Calculated properties

r2SCAN on HSE06 geometries predicts that the Al(Si)-B(Si) complex in alpha-quartz SiO2 (charge -1, spin 1/2, about C1 symmetry, nucleus: O with 1 Si at 1.57 Å and 1 Al at 1.70 Å, 2.84 Å from the atom with the most spin) (remark: HSE06, which gave the structure, may spread the hole too far; in a test radical the isotropic part was over 25% off the all-electron value) has an isotropic ¹⁷O hyperfine coupling a of -3.24 MHz and an axial ¹⁷O hyperfine coupling b (A∥ = a + 2b) of -6.79 MHz.